Crystal  System  Method  Remark  Result
transition state of the gas-phase oxidative addition Rh(hfac)(CO)2 + H2 → RhH2(hfac)(CO)2  singlet path; hfac: hexafluoroacetylacetonate  ωB97X-D3(BJ)  -  abs(ν_imag) 185 1/cm; sum of Hirshfeld charges on the atoms of the first reactant -0.02 e
transition structure of the gas-phase WCl5 + Si(OH)(OSiH3)3 → W(OSi(OSiH3)3)Cl4 + HCl reaction  doublet path; second reactant: a molecular model of a lone silanol; surface modeled: silica  ωB97X-D3(BJ)  -  abs(ν_imag) 986 1/cm; sum of Hirshfeld charges on the atoms of the first reactant 0.03 e; excess of spin-up over spin-down electrons on the first reactant's atoms 0.99
saddle point for gas-phase formation of W(SiCl2F)F5 from WF6 and SiCl2 by insertion  singlet path  ωB97X-D3(BJ)  -  abs(ν_imag) 159 1/cm; sum of Hirshfeld charges on the atoms of the first reactant 0.02 e
saddle point for the gas-phase BF3 + HCl → BClF2 + HF protonolysis reaction  singlet path  ωB97X-D3(BJ)  -  abs(ν_imag) 934 1/cm; sum of Hirshfeld charges on the atoms of the first reactant -0.11 e
transition state for MoOF4 + SiCl(OSiH3)3 → MoOClF3 + SiF(OSiH3)3 in the gas phase  singlet path; second reactant: a molecular model of a chloride; surface modeled: silica  ωB97X-D3(BJ)  -  abs(ν_imag) 91 1/cm; sum of Hirshfeld charges on the atoms of the first reactant 0.04 e
transition state of the gas-phase silylation Mo(CH2CHCH2)Cp(CO)2 + SiH4 → Mo(CH2CHCH2)(SiH3)(CO)2 + CpH  singlet path  ωB97X-D3(BJ)  -  abs(ν_imag) 976 1/cm; bond length d_Mo–H of the additional bond between the two reacting species 1.82 Å; MBO of the extra Mo–H bond between the two reactants 0.40; sum of Hirshfeld charges on the atoms of the first reactant 0.13 e
saddle point for the gas-phase SiH2I2 + HCOOH → SiH2IOCHO + HI protonolysis reaction  singlet path  ωB97X-D3(BJ)  -  abs(ν_imag) 102 1/cm; sum of Hirshfeld charges on the atoms of the first reactant -0.27 e
TS of the ligand exchange SiH2I2(g) + Al(CH3)3(g) → SiH2ICH3(g) + Al(CH3)2I(g)  singlet path  ωB97X-D3(BJ)  -  abs(ν_imag) 146 1/cm; bond length d_Si–Al of the additional bond between the two reacting species 2.84 Å; MBO of the extra Si–Al bond between the two reactants 0.17; sum of Hirshfeld charges on the atoms of the first reactant -0.06 e
transition state of the gas-phase oxidative addition Ru(chd)(CO)2 + HCl → RuH(chd)Cl(CO)2  singlet path, step 2 of 2; chd: 1,3-cyclohexadiene  ωB97X-D3(BJ)  -  abs(ν_imag) 725 1/cm; sum of Hirshfeld charges on the atoms of the first reactant 0.19 e
transition state of the gas-phase oxidative addition IrCp(CO) + SiH2Cl2 → IrH(SiHCl2)Cp(CO)  triplet path  ωB97X-D3(BJ)  -  abs(ν_imag) 83 1/cm; sum of Hirshfeld charges on the atoms of the first reactant 0.09 e; excess of spin-up over spin-down electrons on the first reactant's atoms 1.77
saddle point for the gas-phase TaCl5 + CH3OH → Ta(CH3O)Cl4 + HCl protonolysis reaction  singlet path  ωB97X-D3(BJ)  -  abs(ν_imag) 668 1/cm; sum of Hirshfeld charges on the atoms of the first reactant -0.06 e
saddle point for the gas-phase MoOCl4 + N2H4 → MoO(NH2NH)Cl3 + HCl protonolysis reaction  singlet path  ωB97X-D3(BJ)  -  abs(ν_imag) 947 1/cm; sum of Hirshfeld charges on the atoms of the first reactant -0.41 e
TS of the ligand exchange WBr5(g) + Si2H6(g) → WHBr4(g) + SiH3SiH2Br(g)  doublet path  ωB97X-D3(BJ)  -  abs(ν_imag) 122 1/cm; bond length d_W–Si of the additional bond between the two reacting species 3.18 Å; MBO of the extra W–Si bond between the two reactants 0.17; sum of Hirshfeld charges on the atoms of the first reactant 0.00 e; excess of spin-up over spin-down electrons on the first reactant's atoms 1.00
transition state of the gas-phase reaction Si(CH3)3(N(CH3)2) + Si(NH2)4 → Si(CH3)3(NHSi(NH2)3) + HN(CH3)2  singlet path; second reactant: a molecular model of an amino group; surface modeled: silicon nitride  ωB97X-D3(BJ)  -  abs(ν_imag) 416 1/cm; sum of Hirshfeld charges on the atoms of the first reactant 0.21 e
the transition state of the gas-phase insertion SiH(N(CH3)2)3 + SiH2 → CH3N(CH3)Si(N(CH3)2)(SiH3)N(CH3)CH3  singlet path  ωB97X-D3(BJ)  -  abs(ν_imag) 149 1/cm; sum of Hirshfeld charges on the atoms of the first reactant 0.17 e
the transition state of the gas-phase addition OsO4 + Si2H6 → OsO2(SiH3O)2  singlet path  ωB97X-D3(BJ)  -  abs(ν_imag) 437 1/cm; sum of Hirshfeld charges on the atoms of the first reactant -0.03 e
saddle point for the gas-phase NbI5 + HCOOH → Nb(HCOO)I4 + HI protonolysis reaction  singlet path  ωB97X-D3(BJ)  -  abs(ν_imag) 104 1/cm; sum of Hirshfeld charges on the atoms of the first reactant 0.13 e
saddle point for the gas-phase SiHCl3 + HI → SiHCl2I + HCl protonolysis reaction  singlet path  ωB97X-D3(BJ)  -  abs(ν_imag) 380 1/cm; sum of Hirshfeld charges on the atoms of the first reactant 0.07 e
saddle point of the gas-phase C6H5NH2 + c-(OSiH2OSiH2OSiH2OSiH2) → C6H5NHSiH2OSiH2OSiH2OSiH2OH reaction  singlet path; second reactant: a molecular model of a siloxane ring of four Si; surface modeled: silica  ωB97X-D3(BJ)  -  abs(ν_imag) 201 1/cm; sum of Hirshfeld charges on the atoms of the first reactant 0.36 e
transition state of the gas-phase reaction HfCpCl3 + Si(OCH3)(OSiH3)3 → Hf(CH3O)Cl3 + Si(OSiH3)3(cyclo[CHCHCHCHCH])  singlet path; second reactant: a molecular model of a methoxy group; surface modeled: silica  ωB97X-D3(BJ)  another of the model's groups binds in the highest saddle, which may lie too low  abs(ν_imag) 174 1/cm; bond length d_Hf–O of the additional bond between the two reacting species 2.27 Å; MBO of the extra Hf–O bond between the two reactants 0.34; sum of Hirshfeld charges on the atoms of the first reactant -0.05 e
saddle point for the gas-phase SiCl4 + H2O → SiCl3OH + HCl protonolysis reaction  singlet path  ωB97X-D3(BJ)  -  abs(ν_imag) 490 1/cm; sum of Hirshfeld charges on the atoms of the first reactant -0.22 e
the transition state of the gas-phase ligand exchange MoF6 + AlCl3 → MoClF5 + AlCl2F  singlet path, step 2 of 2  ωB97X-D3(BJ)  -  abs(ν_imag) 82 1/cm; sum of Hirshfeld charges on the atoms of the first reactant 0.07 e
protolysis transition state (NbCl5 + HN(CH3)2 → Nb(N(CH3)2)Cl4 + HCl, gas phase)  singlet path  ωB97X-D3(BJ)  -  abs(ν_imag) 577 1/cm; sum of Hirshfeld charges on the atoms of the first reactant -0.06 e
transition state of the gas-phase reaction Ru(chd)(CO)2 + B(OH)(OSiH3)2 → RuH(OB(OSiH3)2)(chd)(CO)2  singlet path; second reactant: a molecular model of boron's hydroxyl; surface modeled: silica; chd: 1,3-cyclohexadiene  ωB97X-D3(BJ)  -  abs(ν_imag) 1184 1/cm; sum of Hirshfeld charges on the atoms of the first reactant 0.29 e